Simulation summary

At the transition-state theory on r2SCAN+rVV10 level, the reaction SiCl2(g) + H* → SiHCl2* (insertion in a surface bond) at a surface Si atom on biaxially strained H-covered Si(001)-(2×1), ε = +1.5% (slab model with a 2.44 nm² lateral cell) (remark: not checked against measurements) shows a log10 of the rate of crossing the barrier in s⁻¹ (from the gas at 1 Torr, per free site, 400 °C) of 1.6, a log10 of the rate of crossing the barrier in s⁻¹ (from the gas at 1 Torr, per free site, 600 °C) of 1.6, a log10 of the rate of crossing the barrier in s⁻¹ (from the gas at 1 Torr, per free site, 800 °C) of 1.7, a log10 of the rate of crossing the barrier in s⁻¹ (from the gas at 1 Torr, per free site, 1000 °C) of 1.8, a log10 of the rate constant of crossing the barrier in s⁻¹ (from the adsorbed state, 400 °C) of 8.1 and a log10 of the rate constant of crossing the barrier in s⁻¹ (from the adsorbed state, 600 °C) of 9.1.
At the r²SCAN level, N on O's site in amorphous In-Ga oxide (In:Ga = 1:1) (at an O site originally bonded to Ga at 1.83 Å, In at 2.09 Å, In at 2.10 Å) (remark: a learned potential made the glass; not checked against measurements, and a related check on crystals missed; the RPA puts such levels lower in energy; one site in one model; includes a lasting rearrangement of the glass) shows a transition level below conduction band (+1/-1) of 0.88 eV.
According to HSE06-D3(BJ)//r2SCAN+rVV10, the reaction [CHO2]* + Mo(CO)6 → [CHO2]Mo(CO)5* + CO at a full inhibitor layer of HCOOH (bound by HCOOH + OH* → CHO2* + H2O; 4.5 per nm²) on amorphous Al2O3 surface with an OH density of 7.2 nm⁻² (1.11 nm² of surface per supercell) (remark: not checked against measurements; one patch of a glass that a learned potential made; the slab has a lower form) has a transition-state energy (relative to the separated reactants) of 0.73 eV, an activation barrier (from the adsorbed state) of 1.38 eV, a reaction energy (from the separated reactants to the adsorbed products) of 0.10 eV and a reaction energy (from the separated reactants to the separated products) of 0.20 eV.
At the ωB97M(2)//PBE0-D3(BJ) level, the gas-phase reaction Al(CH3CH(CH2)CH3)2(CH3) → Al(CH3CH(CH2)CH3)(CH3CHCH2)(CH3) + CH3 (remark: not checked against measurements) shows a reaction enthalpy at 298 K of 327.4 kJ/mol.